Q: What does DFT (r2SCAN) give for MnInAl2 (No. 123)?
A: The volumetric mass density is 5.28 g/cm³, the decomposition energy (negative if stable) is 177 meV/atom, the energy of cohesion is 3.22 eV per atom and the density of states at the Fermi level is 0.44 per eV per atom.